{"formula": "(010)-oriented monoclinic Ca4PBr5 surface", "sg": "C2/m", "case": "6.2-Å-thick slab", "xc": "DFT (LDA)", "calculated band gap Eg [eV]": 1.12}
{"formula": "monoclinic VAg2BaSe2S2", "sg": "C2", "xc": "mBEEF", "calculated band gap Eg [eV]": 0.00}
{"formula": "(10-10)-oriented trigonal Pt3HfMg2 surface", "sg": "P-3m1", "case": "11.8-Å-thick slab", "xc": "DFT-HSE06", "calculated band gap Eg [eV]": 0.00}
{"formula": "Ti2VSi2Ge", "sg": "Cmmm", "xc": "DFT-HSE06", "calculated band gap Eg [eV]": 0.00}